Simulation summary

With PET-OMat-S (machine-learned potential), we obtain for a neutral vacancy on the germanium sublattice (site 1 of 4) in ordered Sn<sub>0.125</sub>Ge<sub>0.4375</sub>Si<sub>0.4375</sub> in C2 (relative to the pure elements, supercell of 32 atoms) a formation enthalpy of 2.66 eV.

With Stillinger-Weber (force field), we obtain for ordered CdS<sub>0.25</sub>Te<sub>0.75</sub> in Pm a mean atomic volume of 31.5 Å^3/atom.

With r2SCAN, we obtain for Ba2HfZrO6 in P4/mmm a unit-cell parameter a of 4.185 Å and a cell length c of 8.371 Å.

Calculations on a substitutional bismuth impurity at the tin site in ordered Sn<sub>0.2</sub>Si<sub>0.8</sub>C in P3m1 (1 out of 4) with PET-OMat-S (machine-learned potential) yield a substitution energy E<sub>sub</sub> of 2.37 eV.